Formula  Space group  System  Method  Remark  Ionization potential (IP) [eV]  experiment
(11-20)-oriented trigonal ordered Ge0.75Si0.25 surface  P3m1  8.0 Å film with H-terminated surfaces  GGA-PBE  -  4.7  -
(010)-oriented orthorhombic CdSb surface  Pbca  4.1 Å thick layer  GGA-PBEsol  -  4.5  -
(0001)-oriented rhombohedral Y2O3 surface  R-3c  7.6 Å thick layer  optB86b-vdW  -  4.2  -
Cu2NI  C2  (100) surface, 4.7 Å film  RPBE  -  5.3  -
(100)-oriented orthorhombic LiP5 surface  Pna21  10.5 Å thick layer  HSE06  -  4.8  -
(11-20)-oriented trigonal In2NP surface  P3m1  5.7 Å thick layer  PBEsol+D3(BJ)  -  5.2  -
(110)-oriented c-BN surface  -  8.9 Å thick layer  HSE06@PBE  -  7.6  -
(110)-oriented AlSb surface  -  8.7 Å thick layer  r2SCAN+rVV10  -  5.1  ionisation energy 5.22 eV (single crystal, (110) face, 2e+17 carriers per cm³, 300 K, p-type, photoemission threshold)
(010)-oriented monoclinic Si2CGe surface  Cm  6.9 Å thick layer  GGA-PBE  -  4.3  -
InAlSeTe  P3m1  sheet, 2 layers  rev-vdW-DF2  doubtful  4.8  -
(11-20)-oriented rhombohedral ordered Ga0.5Al0.5Sb surface  R3m  4.3 Å thick layer  GGA-PBE  -  4.9  -
(100)-oriented orthorhombic LiBiSeTe surface  Pmn21  4.5 Å thick layer  LDA  -  5.1  -
InGaAl2Sb4  Cm  (010) surface, 11.0 Å film  LAK  -  4.8  -
monoclinic ZrPtS2Se2  Pm  two-dimensional crystal, 2-layer slab  HSE06@PBE  doubtful  6.2  -
ScAlN2  P-6m2  (11-20) surface, 5.2 Å film  HSE06  -  4.2  -
SiO2  -  (100) film, about 8 Å thick, with S for the outermost O  HSEsol  -  5.0  -
δ-GaSe  P63mc  sheet, 3 layers  PBE+D3  -  5.3  GaSe (phase not stated): ionisation energy 5.4 eV
(11-20)-oriented trigonal ordered MgS0.5Se0.5 surface  P3m1  8.3 Å thick layer  PBE+D3(BJ)  -  6.4  -
(110)-oriented anatase-type ZrO2 surface  -  5.6 Å thick layer  HSE06@PBE  -  7.9  -
monoclinic ordered Cd0.5Zn0.5Cl2  C2/m  two-dimensional crystal, 1L nanosheet  HSE06@PBE  -  8.8  -
(11-20)-oriented trigonal ordered Sc0.5Ga0.5N surface  P3m1  10.1 Å thick layer  r²SCAN  -  4.5  -
monoclinic InSe  -  two-dimensional crystal, 4-layer slab  HSE06@PBE  -  5.8  -
akimotoite (MgSiO3)  R-3  (11-20) surface, 4.7 Å thick layer  HSE06@PBE  -  8.0  -
rhombohedral Sb2Te3  R-3m  two-dimensional crystal, 1L nanosheet  r²SCAN  -  5.0  -
(010)-oriented monoclinic GeSi2N4 surface  P21/m  7.4 Å thick layer  GGA-PBE  -  5.8  -
rutile HfO2  P42/mnm  (100) surface, 12.1 Å film  GGA-PBE  -  7.7  -
SnGeO4  P-421m  (100) surface, 9.2 Å film  GGA-PBE  -  8.0  -
(001)-oriented monoclinic ordered Ge0.5Si0.5O2 surface  P21/c  7.0 Å thick layer  PBE+D3  -  7.2  -
Mg2Si  Fm-3m  (110) surface, 4.5 Å film  WC  -  3.8  -
GaAlP2  P3m1  (11-20) surface, 5.8 Å film  revPBE+D3(BJ)  -  5.7  -
(11-20)-oriented rhombohedral ordered Mg0.5Zn0.5Se surface  R3m  6.2 Å thick layer  GGA-PBE  -  5.8  -
monoclinic SnPtS2Se2  Pm  two-dimensional crystal, 1L nanosheet  PBE+D3(BJ)  doubtful  5.8  -